| formula | case | functional | remark | log10 of the equilibrium fractional coverage by the intact molecule, ignoring reactions (250 °C) |
|---|---|---|---|---|
| a-HfO2 with a surface OH coverage of 6.7 per nm² | methoxo(methyl)bis(methylcyclopentadienyl)hafnium adsorbed on a full inhibitor layer of butanethiol (bound by BuSH + OH* → C4H9S* + H2O; 3.3 per nm²), 1.19 nm² slab cell, gas phase at 10 Pa | transition-state theory on rev-vdW-DF2//r2SCAN+rVV10 | not checked against measurements; one patch of a glass that a learned potential made; with estimated vibrations | -6.9 |